Computed values

With LAK on r2SCAN geometries, we obtain for a Zn atom (bonded to 4 O; 2.49 Å from the defect) at interstitial H (charge -1; as a hydroxyl; nearest metals Zn at 2.4 Å, Ga at 2.5 Å, Zn at 2.5 Å, Zn at 2.5 Å and Ga at 3.0 Å) in amorphous Ga-Zn-O with Ga:Zn = 1:2 (remark: such values missed their lab check; a learned potential made the glass; metals trap two of the electrons, and in HSE06 such forms are almost never as stable as charge +1) a C_Q (e²qQ/h) of ⁶⁷Zn of 22.0 MHz. Calculations on Fe-doped polar orthorhombic Hf0.5Zr0.5O2 (Pca2₁) with Fe on 12.5% of cation sites and charge-compensating vacancies on 3.12% of O sites (fully relaxed Hf14Zr14Fe4O62 supercell, one special quasi-random structure) with r2SCAN (remark: not checked against measurements) yield a mean optical dielectric constant of 5.00. With r2SCAN, we obtain for an O atom (bonded to 3 In and 1 Ga; 3.84 Å from the defect) at interstitial H (charge -1; as a hydroxyl; nearest metals Zn at 2.2 Å, In at 2.4 Å, In at 2.6 Å, In at 2.7 Å and Ga at 3.0 Å) in amorphous indium gallium zinc oxide with an atomic ratio of In:Ga:Zn = 3:1:2 (remark: not checked against measurements; a learned potential made the glass; metals trap two of the electrons, and in HSE06 such forms are almost never as stable as charge +1; without the cell's charged background, about 0.2 eV higher per unit of positive charge; with the core hole its sign may differ) a ΔEB(O 1s, initial state) with respect to the pristine-film O average of -0.09 eV and a defect-induced initial-state shift in the O 1s binding energy of the same atom of -0.46 eV. Calculations on a nearest-neighbor V_Ga–V_N pair in wurtzite gallium nitride (net magnetization 1 μB (q = +1), 0 μB (q = 0)) with HSE06 (remark: the carrier changes its orbital on the way; such barriers missed their lab check, and real ones can be far lower) yield a classical electron capture barrier at charge +1 from the configuration coordinate diagram of 0.68 eV, an electron capture barrier from Marcus theory (initial charge state +1) of 0.79 eV and a ΔEb for h⁺ capture (Marcus), initial charge state 0 of 0.16 eV. Calculations on Nb2CAs MAX phase (P6_3/mmc) (cell and coordinates from the r²SCAN meta-GGA) with r2SCAN + SOC + Boltzmann transport with a constant mean free path (remark: the same calculation in r2SCAN missed its lab check) yield an effective carrier density derived from the magnitude of the averaged Hall coefficient at 295 K of 6.82 ×10²² cm⁻³ and a Hall mobility at 295 K divided by the mean free path in nm of 0.714 cm²/(V s). With r2SCAN, we obtain for an O atom (bonded to 3 In and 2 Zn; to 2 In and 2 Zn without the defect; 3.41 Å from the defect) at an O vacancy holding one H (charge +1; as H on metal; the missing O was bonded to 4 In; nearest metals In at 2.1 Å, In at 2.2 Å, In at 2.2 Å, In at 2.4 Å and Zn at 3.5 Å) in amorphous In-Zn oxide (In:Zn = 1:1) (remark: not checked against measurements; a learned potential made the glass; without the cell's charged background, about 0.2 eV higher per unit of positive charge; with the core hole its sign may differ) a ΔEB(O 1s, initial state) with respect to the pristine-film O average of -0.11 eV and a defect-induced initial-state shift in the O 1s binding energy of the same atom of 0.19 eV. With r2SCAN, we obtain for an In atom (bonded to 6 O; to 5 O without the defect; 2.65 Å from the defect) at interstitial H (charge -1; as a hydroxyl; nearest metals Zn at 2.5 Å, Ga at 2.5 Å, Zn at 2.5 Å, In at 2.6 Å and In at 2.8 Å) in amorphous In-Ga-Zn oxide (In:Ga:Zn = 3:1:1) (remark: such values missed their lab check, which had only other elements; a learned potential made the glass; it may ionize in a larger cell; metals trap two of the electrons, and in HSE06 such forms are almost never as stable as charge +1; includes a lasting rearrangement of the glass; the sign means little, as η is near 1) a ¹¹⁵In quadrupole coupling C_Q (eQV_zz/h) of -190 MHz and an asymmetry ηQ of the quadrupole coupling tensor of 0.96. With r2SCAN+rVV10, we obtain for adsorbed SiH2I2 on β-Ga2O3(010) after fluorination to 2.9 terminal plus 8.7 bridging F per nm² (molecular adsorbate, areal density 0.73 nm⁻²) (remark: the surface is metastable, as it has a lower form; at best metastable, as a reacted form is lower in r2SCAN+rVV10) a net QTAIM charge of the adsorbate of 0.32 e and a change in vacuum level on adsorption of -0.99 eV.